With DFT-r2SCAN, we obtain for In2GeS [#122] an electron effective mass of 0.03 electron masses.

With PBEsol+SOC, we obtain for sodium hydroselenide [#5] an electron effective mass of 0.36 electron masses.

With mBJ, we obtain for CuAgGeS2Te [#8] an electron effective mass of 0.20 electron masses.

With DFT-r2SCAN, we obtain for Mg4ZnCdAs4 [#8] an electron effective mass of 0.26 electron masses.

Calculations on Al2BP2As [#119] with MGGAC yield an electron effective mass of 0.37 electron masses.

Calculations on BeHgZn2Te4 [#82] with DFT-PBEsol yield an electron effective mass of 0.09 electron masses.

Calculations on GaAl4P5 [#119] with TASK (remark: doubtful) yield an electron effective mass of 0.33 electron masses.

With DFT-HSE06, we obtain for LaY5Mo2O12 [#1] (remark: doubtful) an electron effective mass of 1.20 electron masses.

With HSE12, we obtain for SnHg3S4 [#215] an electron effective mass of 0.57 electron masses.

Calculations on In2GaPAs2 [#119] with DFT-r2SCAN yield an electron effective mass of 0.04 electron masses.

With MGGAC, we obtain for Cd2AlPN4 [Pmn21] an electron effective mass of 0.30 electron masses.

Calculations on RbAgH2I4 [#23] with mTASK yield an electron effective mass of 0.77 electron masses.

Calculations on LiLaYC3O9F [#156] with TASK (remark: doubtful) yield an electron effective mass of 3.00 electron masses.

Calculations on Li4GaBr5 [I4/m] with DFT-PBEsol yield an electron effective mass of 0.36 electron masses.

With DFT-r2SCAN, we obtain for HgN2 [#12] an electron effective mass of 0.19 electron masses.

Calculations on K2NaAsBr2Cl4 [#139] with DFT-r2SCAN yield an electron effective mass of 0.54 electron masses.

Calculations on Cs2P2S5O [Imm2] with PBEsol+D3(BJ) (remark: doubtful) yield an electron effective mass of 0.60 electron masses.

With DFT-PBEsol, we obtain for RuSbAs [Pmn21] (remark: doubtful: the gap is so narrow that the bands may be inverted) an electron effective mass of 0.71 electron masses.

With r2SCAN+rVV10, we obtain for MgZn4SSe4 [#119] an electron effective mass of 0.15 electron masses.

With r2SCAN+D3(BJ), we obtain for TlClBr2 [P1] an electron effective mass of 0.44 electron masses.

With DFT-PBEsol, we obtain for MgPb3S2Se2 [R-3m] (remark: doubtful: the gap is so narrow that the bands may be inverted) an electron effective mass of 0.24 electron masses.

Calculations on Na2LiSb [#216] with MVS yield an electron effective mass of 0.30 electron masses.

With SG4, we obtain for FrK2F3 [#164] an electron effective mass of 0.41 electron masses.

With DFT-PBEsol, we obtain for gallium antimonate [#13] an electron effective mass of 0.20 electron masses.

With AK13, we obtain for Ga2Al2As3Sb [#42] an electron effective mass of 0.19 electron masses.

Calculations on Cu3TaSeS2Te [#8] with TM (remark: doubtful) yield an electron effective mass of 1.10 electron masses.

Calculations on NaRhS2 [R-3m] with DFT-HSE06 yield an electron effective mass of 0.38 electron masses.

Calculations on Zn2Ga2O5 [R3m] with vdW-DF-cx yield an electron effective mass of 0.20 electron masses.

With SCAN+rVV10, we obtain for Cs2SeI4 [I4/mmm] an electron effective mass of 0.52 electron masses.

With DFT-PBEsol, we obtain for Cs2Ac2Se3S [#6] (remark: doubtful) an electron effective mass of 0.52 electron masses.

Calculations on MgPb5ZnTe7 [#160] with PBEsol+D3 yield an electron effective mass of 0.53 electron masses.

With WC, we obtain for TlRhF6 [#148] an electron effective mass of 0.90 electron masses.